* LaIrNi (space group P-6m2): PET-OMat-S (machine-learned potential) mean atomic volume 20.6 Å³ per atom